Calculated properties

- COOH(ad) on an Ir(111) slab preloaded with 1.2 C5H4Et groups per nm², slab area 1.61 × 10⁻¹⁴ cm² per cell: optB88-vdW//rev-vdW-DF2 (remark: the same calculation in rev-vdW-DF2 missed its lab check on clean surfaces; the clean surface's cell may differ in width) ΔE_ads relative to the clean surface (positive = weaker adsorption) -0.12 eV
- aqueous Sn-O scission with HF as the etching species (Sn(OH)3-OSn(OH)3 cluster for SnO2), 6 added explicit waters, c(etchant) = 1 mol/L, via initial addition of the new group to the metal: ωB97M-V/C-PCM//B3LYP-D4 (remark: this method missed its lab check; in ωB97M-V/SMD it lies below a neighboring minimum, so is no barrier from that side; includes the metal's uptake of water; the metal may hold too few waters; forms with a further bridge, which can be much lower, were left out) ΔG(TS2, 2 H transfers) vs. separated reactants at 25 °C -98.6 kJ mol⁻¹
- amorphous InGaO_x (In/Ga = 3/1), Ga atom (bonded to 5 O; 3.78 Å from the defect) at interstitial H (charge +1; as a hydroxyl; nearest metals Ga at 2.4 Å, In at 2.6 Å, In at 2.7 Å, In at 3.4 Å and In at 3.6 Å): LAK on r2SCAN geometries (remark: such values missed their lab check; a learned potential made the glass) NQCC C_Q for Ga-71 -23.2 MHz
- outward diffusion of O at the Ru(10-10) surface, the most weakly bound atom of an adsorbed layer of 14.4 O atoms/nm² (10 per cell), with the others left on the surface, from its most stable site up to 2.15 Å deep to that on the surface: r2SCAN+rVV10 on rescaled rev-vdW-DF2 geometries (remark: not checked against measurements) overall activation energy (no ZPE) 0.80 eV
- gaseous GaClI, name: chloroiodogallium: binary-encounter-Bethe (BEB) theory on G0W0 levels//ωB97X-D3(BJ) (remark: not checked against measurements) electron-impact TICS at 70 eV 11.9 Å², electron-impact TICS at 100 eV 11.2 Å², electron-impact TICS at 200 eV 8.55 Å², electron-impact TICS at 500 eV 5.03 Å², electron-impact TICS at 1000 eV 3.10 Å²
- bare C54-TiSi2(001), Mo atom (bonded to 6 C) of intact adsorbed Mo(CO)6, coverage 0.64 per nm²: r2SCAN+rVV10 (remark: the thin slab distorts; the surface is metastable, as it has a lower form; at best metastable, as a reacted form is lower) shortest Mo–C bond 2.00 angstrom, d_max(Mo–C) 2.26 angstrom, height z (z = 0 at the top heavy atom of the adsorbate-free surface) 2.4 angstrom
- a-In–Ga–Zn–O with cation ratio In:Ga:Zn = 3:1:1, In atom (bonded to 5 O; 2.29 Å from the defect) at an O vacancy holding one H (charge +1; as H on metal; the missing O was bonded to 2 In and 2 Zn; nearest metals Zn at 1.5 Å, In at 2.2 Å, In at 2.3 Å, Zn at 2.3 Å and Zn at 3.4 Å): r2SCAN (remark: such values missed their lab check, which had only other elements; a learned potential made the glass) indium-115 quadrupolar coupling C_Q 135 MHz, electric field gradient asymmetry parameter 0.74
- a-In–Ga–Zn–O with cation ratio In:Ga:Zn = 1:1:4, Zn atom (bonded to 3 O at 1.83 to 1.96 Å), defect-free, melt-quenched sample 5: HSE06 on r2SCAN geometries (remark: such values missed their lab check; a learned potential made the glass) electric quadrupole interaction constant C_Q(⁶⁷Zn) 57.3 MHz